a collision-limit estimate on r²SCAN-D4//PBE0-D3(BJ) run on gas-phase reaction [La(OEt)3]2 → 2 La(OEt)3 (remark: not checked against measurements) finished: log₁₀ of the upper-bound high-pressure-limit rate coefficient in s⁻¹ at 200 °C = -0.4, log₁₀ of the upper-bound high-pressure-limit rate coefficient in s⁻¹ at 300 °C = 3.6, log₁₀ of the upper-bound high-pressure-limit rate coefficient in s⁻¹ at 400 °C = 6.4
rev-vdW-DF2 run on Si-terminated Mo3Si(110) with one Mo atom 4.1 Å below the surface replaced by Ru finished: height h of Ru above the top atoms of the bare surface = -4.11 angstrom, off-site relaxation distance of ruthenium = 0.03 angstrom, d_min(Ru–Mo) = 2.45 angstrom, d_min(Ru–Si) = 2.71 angstrom, QTAIM charge of Ru = -0.56 e, maximum relaxation distance of any host atom = 0.02 angstrom